We ran DFT-PBEsol on rock-salt GeSe and found that its polycrystalline longitudinal sound velocity is 4.765 km/s, its polycrystalline shear wave velocity is 2.918 km/s and its Debye temperature from elastic constants is 344.9 K. We ran WC on NbWCr2N2 (P4/nmm) (50% unlike-species pairs, P4/nmm ordering) and found that its mean density of states in a window of roughly ±0.4 eV centred on E_F is 0.449 states/eV per atom.